First-principles data

| Formula | Symmetry | Case | Method | Remark | Result |
|---|---|---|---|---|---|
| orthorhombic AlSbO$_{4}$ | Cmmm, #65 | temperature: 300 | Boltzmann equation in the hybrid HSE06 | - | HSE06 lattice thermal conductivity κ$_{lat}$ at 300 K, averaged over x, y and z 44.2 W/m-K; smallest eigenvalue of κ$_{lat}$ (HSE06, phonon BTE, T = 300 K) 26.90 W/m-K; HSE06 Boltzmann-transport lattice thermal conductivity anisotropy (highest/lowest direction) at 300 K 2.17; average phonon broadening relative to mode frequency at 300 K from the BTE with the HSE06 hybrid functional 0.79 %; HSE06 BTE fraction of phonon thermal conductivity arising from intermode tunneling at 300 K 0.62 % |
| BeAlB | F-43m | - | HSE06 hybrid DFT | - | formation enthalpy -0.09 eV/atom |
| orthorhombic ZrCa$_{7}$N$_{6}$ | Ibam, #72 | - | HSE06 with spin-orbit coupling where it matters, averaged at 300 K, over all directions | - | HSE06 mean hole effective mass m$_{h}$* 2.08 m_e |
| CaCo₄P₄Pr | P4/mmm | - | r2SCAN meta-GGA | - | shear modulus 75 GPa; modulus of elasticity 183 GPa |
| monoclinic Al$_{6}$Ba$_{3}$Ge$_{2}$O$_{16}$ | C2, #5 | - | HSE06 hybrid DFT | - | calculated band gap 5.75 eV |
| triclinic HgSi$_{2}$O$_{5}$ | P-1, #2 | - | r2SCAN0 | - | formation enthalpy -2.39 eV/atom |
| Fe3RuO6 | R3 | - | r2SCAN+U | - | bulk elastic modulus 220 GPa |
| monoclinic SnAlF$_{5}$ | C2/m, #12 | - | HSE06, on the structure from r2SCAN, of the electrons alone, at long wavelengths | - | HSE06 birefringence 0.039; refractive index from the HSE06 hybrid functional 1.566 |
| monoclinic Co$_{2}$CaSiO$_{6}$ | C2/m, #12 | - | r2SCAN+rVV10 | - | calculated band gap 2.25 eV |
| tetragonal SnBeLi$_{2}$Te$_{4}$ | I-4, #82 | - | r2SCAN+rVV10 | - | volume per atom 29.2 Å^3/atom |
| triclinic In$_{6}$SnO$_{14}$H$_{7}$ | P1, #1 | compare: mixture | LDA against the same mixture relaxed again | - | E(compound) − E(competing-phase mixture) in DFT-LDA 14 meV atom⁻¹ |
| Sc5PS4 | I4/m | (310) surface | r2SCAN meta-GGA | - | workfunction 2.83 eV |
| KAlSn5 | P1 | temperature: 900, bands: hse06, carriers: holes, doping: 19 | phonons at Γ and the response to a field (r2SCAN+rVV10) | - | ε$_{static}$ as supplied to AMSET 18.4; ħω_po 6 meV |
| Ta9WGa6C2 | P312 | - | r2SCAN, intrinsic part, bands filled at 300 K | two meshes differ by 20 | SHC for spin along the spin-current direction (r2SCAN) 39 ħ/e S/cm |
| orthorhombic NiNbTe$_{2}$ | Pmna, #53 | - | r2SCAN+rVV10 | - | net spin moment 0.00 μB/atom |
| monoclinic BeGeSe$_{3}$ | Cc, #9 | - | r2SCAN meta-GGA | - | bulk elastic modulus 39 GPa |
| orthorhombic FeWB | Pnma, #62 | - | r2SCAN meta-GGA | - | formation enthalpy -0.30 eV/atom |
| monoclinic VNi$_{2}$O$_{4}$F | C2/c, #15 | - | r2SCAN+U | - | largest atom-resolved magnetic moment 1.71 μ_B; magnetisation μ$_{0M}$ 0.00 T; FM stabilisation energy against the most favourable competing order -8 meV per magnetic atom |
| trigonal Ca$_{2}$Na$_{2}$K$_{5}$Te$_{3}$ | P-3m1, #164 | spin-orbit: if heavy | the Boltzmann equation for a metal (on r2SCAN's electron-phonon coupling, with PBEsol's spin-orbit correction) | - | resistivity due to phonon scattering at 300 K, calculated with the r2SCAN functional and any correction for spin-orbit interaction 12.98 micro-ohm cm; minimum eigenvalue of the electron-phonon resistivity tensor ρ$_{e}$-ph at 300 K 8.67 micro-ohm cm; resistivity anisotropy ρ$_{max}$/ρ$_{min}$ 258.29; electron λ$_{mfp}$ (300 K, r2SCAN, any SOC correction applied) 29.8 nm; Drude relaxation time at 300 K (r2SCAN, with any spin-orbit correction) 51.9 fs; r2SCAN resistivity of a square wire of width 8 nm at 300 K, including any spin-orbit correction 29.7 micro-ohm cm |
| (10-12)-oriented trigonal HfCrAsO$_{6}$ surface | P-31c, #163 | - | r2SCAN+U | - | ionization potential (IP) 6.12 eV |
| rhombohedral NF$_{3}$ | R3m, #160 | - | HSE06 hybrid DFT | - | calculated band gap 8.79 eV |
| BaRu3As2 | P6/mmm | no spin | r2SCAN meta-GGA | - | calculated band gap 0.00 eV |
| monoclinic AuAgK$_{2}$S$_{2}$ | C2/m, #12 | - | r2SCANh | without LO-TO splitting | ω$_{max}$(Γ) 330 1/cm |
| Bi3Sb4 | R-3m | (02-27) surface | r2SCAN+D4 | - | workfunction 4.21 eV |